Computed values

PBE+D3(BJ) predicts that Hf2 S1 Se2 Te1 (P3m1, no. 156) (under +1.2% of biaxial strain in the (0001) plane (on the ordered crystal's own axes)) has a density of states within about 0.4 eV of the Fermi level of 0.169 states/eV per atom.
SCAN gives Cu1 Mg3 O4 (Pm-3m, no. 221) a density of states within about 0.4 eV of the Fermi level of 0.166 states/eV per atom.
GGA-PBE predicts that Co substituting for Ru in RuNiAl4 (R-3m) (1 in 4) has a density of states within about 0.4 eV of the Fermi level of 0.494 states/eV per atom.
r²SCAN gives Fe substituting for V in VPt3 (Pm-3m) (1 in 8) a density of states within about 0.4 eV of the Fermi level of 0.877 states/eV per atom, a spin polarisation near the Fermi level of 45.01 %, a net spin moment of the cell of 14.26 μB and a largest spin moment on one atom of 3.641 μB.
r²SCAN predicts that a freestanding sheet of Mo1 Ta1 Te4 (remark: doubtful) has a density of states within about 0.4 eV of the Fermi level of 0.503 states/eV per atom.
DFT-LDA predicts that Zr4Al2CN (P-3m1) has a density of states within about 0.4 eV of the Fermi level of 0.374 states/eV per atom.
RPBE predicts that Y substituting for La in LiLaSb2 (P4/nmm) (1 in 8) (remark: doubtful) has a density of states within about 0.4 eV of the Fermi level of 0.244 states/eV per atom.
LAK gives Sb substituting for As in SrInAl2As (P3m1) (1 in 6) a density of states within about 0.4 eV of the Fermi level of 0.323 states/eV per atom.
GGA-PBE gives a neutral nickel-on-germanium antisite (NiGe) (next to 4 Hf, 4 Ni and 1 Pd) in Ge2 Hf1 Ni2 Pd1 (P4mm, no. 99) (24-atom cell) a density of states within about 0.4 eV of the Fermi level of 0.777 states/eV per atom.
GGA-PBEsol predicts that Hf substituting for Ta in TaMo4 (I4/m) (1 in 5) has a density of states within about 0.4 eV of the Fermi level of 0.514 states/eV per atom.
GGA-PBE predicts that V1 W3 (Fm-3m, no. 225) has a density of states within about 0.4 eV of the Fermi level of 0.459 states/eV per atom and an energy of mixing from V and W in the Im-3m structure of -81.72 meV/atom.
r²SCAN gives a substitutional hydrogen impurity at the nitrogen site (HN) in Co2 Mn2 N1 (Cmmm, no. 65) (1 in 5) a density of states within about 0.4 eV of the Fermi level of 0.545 states/eV per atom, a spin polarisation near the Fermi level of 0.05 %, a net spin moment of the cell of 40.28 μB and a largest spin moment on one atom of 2.609 μB.
GGA-PBEsol gives a neutral indium self-interstitial (In_i) in As2 In3 N1 (P3m1, no. 156) (24-atom cell) a density of states within about 0.4 eV of the Fermi level of 0.155 states/eV per atom.
GGA-PBEsol gives a substitutional nitrogen impurity at the carbon site (NC) in C2 Ta1 Zr1 (R-3m, no. 166) (1 in 14) a density of states within about 0.4 eV of the Fermi level of 0.280 states/eV per atom.
GGA-PBEsol predicts that C14 HfAl2 has a density of states within about 0.4 eV of the Fermi level of 0.362 states/eV per atom.
r2SCAN+D3(BJ) predicts that a substitutional arsenic impurity at the selenium site (AsSe) (next to 1 Mo and 2 Nb) in Mo1 Nb1 Se4 (Pmma, no. 51) (1 in 16) (remark: doubtful: the cells may differ in a second way, such as a distortion that only some of them made, so their differences needn't come from the stated change) has a density of states within about 0.4 eV of the Fermi level of 0.467 states/eV per atom.
GGA-PBEsol gives a neutral H interstitial in La5Sb3 (P63/mcm) (32-atom cell) a density of states within about 0.4 eV of the Fermi level of 0.912 states/eV per atom.
r2SCAN+rVV10 predicts that Pt1 Se2 Te2 Ti1 (Pm, no. 6) has a density of states within about 0.4 eV of the Fermi level of 0.227 states/eV per atom.
GGA-PBE gives Pt1 Te1 (R-3m, no. 166) a density of states within about 0.4 eV of the Fermi level of 0.445 states/eV per atom.
DFT-LDA gives a substitutional zirconium impurity at the titanium site (ZrTi) (site 6 of 7) in C3 N4 Ti7 (R3m, no. 160) (4.76% Zr) a density of states within about 0.4 eV of the Fermi level of 0.311 states/eV per atom.
GGA-PBEsol gives a substitutional silicon impurity at the antimony site (SiSb) in permingeatite (Cu3SbSe4) (1 in 4) a density of states within about 0.4 eV of the Fermi level of 0.376 states/eV per atom.
r2SCAN+rVV10 predicts that D022 ZrAl3 (I4/mmm) has a density of states within about 0.4 eV of the Fermi level of 0.329 states/eV per atom.
optB88-vdW predicts that Au6 Hf1 In6 Zr3 (I-42m, no. 121) has a density of states within about 0.4 eV of the Fermi level of 0.660 states/eV per atom.
GGA-PBEsol gives a neutral Ti vacancy in TiAl3 (C2/m) (24-atom cell) a density of states within about 0.4 eV of the Fermi level of 0.622 states/eV per atom.
LDA (VWN) predicts that Ag3 Pb2 Si1 Y3 (P-62m, no. 189) (remark: doubtful: the average over energy may be far from the value at the Fermi level itself, and can even change the other way) has a density of states within about 0.4 eV of the Fermi level of 0.262 states/eV per atom.
r²SCAN predicts that delta-MoN (P63mc) has a density of states within about 0.4 eV of the Fermi level of 0.358 states/eV per atom.
AM05 predicts that a neutral hydrogen interstitial (H_i) in C2 Hf1 N3 Zr4 (Cm, no. 8) (30-atom cell) has a density of states within about 0.4 eV of the Fermi level of 0.252 states/eV per atom.
revPBE gives Ge2 Si1 Sn1 (P3m1, no. 156) a density of states within about 0.4 eV of the Fermi level of 0.070 states/eV per atom.
GGA-PBE predicts that a neutral nitrogen vacancy (VN) in In2 N1 S1 (R-3m, no. 166) (28-atom cell) has a density of states within about 0.4 eV of the Fermi level of 0.226 states/eV per atom.
rSCAN gives C3 Ta2 Zr1 (P-3m1, no. 164) a density of states within about 0.4 eV of the Fermi level of 0.272 states/eV per atom.
WC predicts that a neutral In vacancy in rock-salt InN (Fm-3m) (32-atom cell) (remark: doubtful) has a density of states within about 0.4 eV of the Fermi level of 0.388 states/eV per atom.
LAK predicts that Co1 Ni5 Pd2 Si8 (Pm, no. 6) has a density of states within about 0.4 eV of the Fermi level of 0.266 states/eV per atom.